Simulation summary

formula  space group  case  theory  remark  ionization energy [eV]
In2NP  P3m1  (11-20) surface, 7.8 Å film  PBE+D3(BJ)  -  5.27
Ga4TeSe3  P2/m, no. 10  2D slab, 1 layer  r2SCAN+D3(BJ)  doubtful  5.67
MgCdZnO3 (11-20)  P3m1, no. 156  10.1 Å film  HSE06@PBE  -  6.79
BiSb3Se2Te4  -  2D slab  r2SCAN  -  5.17
GaAlO3  R3m, no. 160  2D slab, 1 layer  HSE06  doubtful  9.66
InGaS2  R3m, no. 160  2D slab, 3 layers  LDA  doubtful  6.37
InAl2P3 (100)  Cmc2_1, no. 36  17.9 Å film  PBE+D3(BJ)  -  5.62
ScInAlN3  P3m1  (11-20) surface, 6.2 Å film  revPBE  -  4.12